Crystal & Symmetry & System & Method & Result \\
\hline
La2InSi & P4/mmm & - & r²SCAN & product of resistivity and electron mean free path in the ab plane 17.69 10⁻¹⁶ Ω m²; ρλ figure of merit for c-axis transport 19.84 10⁻¹⁶ Ω m² \\
VTiCN & R3m & - & r²SCAN+rVV10 & product of resistivity and electron mean free path in the ab plane 8.057 10⁻¹⁶ Ω m²; ρλ figure of merit for c-axis transport 14.53 10⁻¹⁶ Ω m² \\
TiTa2CN2 & P-3m1 & - & GGA-PBEsol & product of resistivity and electron mean free path in the ab plane 6.034 10⁻¹⁶ Ω m²; ρλ figure of merit for c-axis transport 6.117 10⁻¹⁶ Ω m²; Poisson's ratio (Voigt–Reuss–Hill average) 0.250; longitudinal sound velocity v_l (polycrystalline) 6.949 km/s; isotropic aggregate V_S 4.011 km/s; elastic Debye temperature θ_D 609.8 K \\
Sc2CdGa3 & P3m1 & - & GGA-PBEsol & product of resistivity and electron mean free path in the ab plane 16.34 10⁻¹⁶ Ω m²; ρλ figure of merit for c-axis transport 49.46 10⁻¹⁶ Ω m²; Poisson's ratio (Voigt–Reuss–Hill average) 0.239; longitudinal sound velocity v_l (polycrystalline) 5.009 km/s; isotropic aggregate V_S 2.934 km/s; elastic Debye temperature θ_D 368.0 K \\
MoPt & P-6m2 & lattice parameters set to MoRu values & optB88-vdW & product of resistivity and electron mean free path in the ab plane 6.114 10⁻¹⁶ Ω m²; ρλ figure of merit for c-axis transport 6.112 10⁻¹⁶ Ω m² \\
NbRhIr2 & P4/mmm & - & r²SCAN & product of resistivity and electron mean free path in the ab plane 11.18 10⁻¹⁶ Ω m²; ρλ figure of merit for c-axis transport 12.12 10⁻¹⁶ Ω m² \\
CaCuRuGe2 & I-4m2 & - & GGA-PBEsol & product of resistivity and electron mean free path in the ab plane 12.15 10⁻¹⁶ Ω m²; ρλ figure of merit for c-axis transport 19.36 10⁻¹⁶ Ω m²; Poisson's ratio (Voigt–Reuss–Hill average) 0.308; longitudinal sound velocity v_l (polycrystalline) 4.870 km/s; isotropic aggregate V_S 2.564 km/s; elastic Debye temperature θ_D 330.6 K \\
Sc2AgAl & P4/mmm & - & r²SCAN & product of resistivity and electron mean free path in the ab plane 17.33 10⁻¹⁶ Ω m²; ρλ figure of merit for c-axis transport 12.71 10⁻¹⁶ Ω m² \\
rocksalt zirconium mononitride & - & -1.5% (111) biaxial strain & TM & product of resistivity and electron mean free path in the ab plane 6.891 10⁻¹⁶ Ω m²; ρλ figure of merit for c-axis transport 6.776 10⁻¹⁶ Ω m²; strain energy 7.163 meV per atom; ⟨σ_∥⟩ (tension positive) -6.502 GPa \\
TaTi3 & I4/mmm & lattice parameters set to TaAl3 values & GGA-PBEsol & product of resistivity and electron mean free path in the ab plane 7.215 10⁻¹⁶ Ω m²; ρλ figure of merit for c-axis transport 5.106 10⁻¹⁶ Ω m² \\
Mg2TiSn & P4/mmm & - & r²SCAN & product of resistivity and electron mean free path in the ab plane 16.11 10⁻¹⁶ Ω m²; ρλ figure of merit for c-axis transport 18.77 10⁻¹⁶ Ω m² \\
La3Zn2Al & P4/mmm & - & GGA-PBEsol & product of resistivity and electron mean free path in the ab plane 11.65 10⁻¹⁶ Ω m²; ρλ figure of merit for c-axis transport 14.48 10⁻¹⁶ Ω m²; Poisson's ratio (Voigt–Reuss–Hill average) 0.285; longitudinal sound velocity v_l (polycrystalline) 3.734 km/s; isotropic aggregate V_S 2.046 km/s; elastic Debye temperature θ_D 230.8 K \\
RhCu4 & I4/mmm & - & GGA-PBEsol & product of resistivity and electron mean free path in the ab plane 6.261 10⁻¹⁶ Ω m²; ρλ figure of merit for c-axis transport 10.80 10⁻¹⁶ Ω m²; Poisson's ratio (Voigt–Reuss–Hill average) 0.353; longitudinal sound velocity v_l (polycrystalline) 5.190 km/s; isotropic aggregate V_S 2.472 km/s; elastic Debye temperature θ_D 363.0 K \\
MgAu3 & I4/mmm & - & r²SCAN & product of resistivity and electron mean free path in the ab plane 10.04 10⁻¹⁶ Ω m²; ρλ figure of merit for c-axis transport 8.609 10⁻¹⁶ Ω m² \\
Sc2InSe & R-3m & - & r²SCAN & product of resistivity and electron mean free path in the ab plane 17.01 10⁻¹⁶ Ω m²; ρλ figure of merit for c-axis transport 17.87 10⁻¹⁶ Ω m² \\
trigonal barium disilicide & - & - & GGA-PBEsol & product of resistivity and electron mean free path in the ab plane 18.58 10⁻¹⁶ Ω m²; ρλ figure of merit for c-axis transport 26.65 10⁻¹⁶ Ω m² \\